Simulation summary

Calculations on the recoil ejection of H from the surface of β-Si3N4(0001) with surface densities of 6.0 nm⁻² for NH2 and 6.0 nm⁻² for NH (outward normal impulse on an outermost hydrogen atom bound to 1 surface nitrogen atom, 1.50 nm² simulation cell at 0 K) with r2SCAN molecular dynamics (remark: not checked against measurements) yield an estimated kinetic energy remaining in the outward motion of H once free of the surface, given a recoil of 5.363 eV of 0.21 eV and an estimated kinetic energy remaining in the outward motion of H once free of the surface, given a recoil of 7.156 eV of 2.07 eV.